We ran TASK on r2SCAN geometries on MgZnO₂:Sn (space group Pmc2₁) with Sn substituting 12.5% of Mg, [Sn_Mg] = 2.6×10²¹ cm⁻³ (non-SOC calculation, ordered alloy host at its undoped r2SCAN lattice constants, periodic neutral impurity array) (remark: not checked against measurements; the host is distorted throughout the cell) and found that its theoretical mean energy of the Sn s level in the gap above the valence band edge is 1.53 eV, its theoretical minimum energy of the Sn s in-gap band above the VBM is 1.24 eV, its theoretical upper band edge of the Sn s-derived gap state, measured from the VBM is 1.67 eV, its fractional occupation of the Sn s level in the band gap is 100 % and its tin share of the tin s level in the band gap is 30 %.